First-principles data

Calculations on Ag1 Ge1 Mg2 Te4 (I-42m) with r²SCAN+rVV10 yield a N(E_F) including spin-orbit coupling of 0.49 per eV per atom.

Calculations on In1 La1 Mg2 Pt1 (I4mm) with DFT (r2SCAN) yield a N(E_F) including spin-orbit coupling of 0.50 per eV per atom.

With DFT (r2SCAN), we obtain for Ir2Zn2Ga (P4/mbm) a N(E_F) including spin-orbit coupling of 0.31 per eV per atom.

With DFT (r2SCAN), we obtain for Au5 Ge2 In2 (C2/m) a N(E_F) including spin-orbit coupling of 0.33 per eV per atom.

With DFT (r2SCAN), we obtain for Fe1 O10 Pa4 (I4/m) a N(E_F) including spin-orbit coupling of 0.78 per eV per atom.

With r²SCAN+U, we obtain for Co2 Fe3 O24 P6 Sn1 (P1) a N(E_F) including spin-orbit coupling of 0.23 per eV per atom.

With DFT (r2SCAN), we obtain for Cu4 In1 Yb1 (F-43m) a N(E_F) including spin-orbit coupling of 0.91 per eV per atom.

With r²SCAN+rVV10, we obtain for BiMnSe2 (R-3m) a N(E_F) including spin-orbit coupling of 0.42 per eV per atom.

Calculations on Mn3 Pd2 Pt3 (Cmmm) with DFT (r2SCAN) yield a N(E_F) including spin-orbit coupling of 0.47 per eV per atom.

Calculations on Al9 Pt2 Sr1 (I41/amd) with DFT (r2SCAN) yield a N(E_F) including spin-orbit coupling of 0.31 per eV per atom.

With DFT (r2SCAN), we obtain for Ga1 Hf1 Pd2 (Pmmn) a N(E_F) including spin-orbit coupling of 0.59 per eV per atom.

With DFT (r2SCAN), we obtain for Ge1 Ni1 Ta4 (I422) a N(E_F) including spin-orbit coupling of 0.49 per eV per atom.